{"formula": "AgAlLaY", "sg": "F-43m", "xc": "DFT-PBEsol", "Debye temperature derived from elastic moduli [K]": 212.8}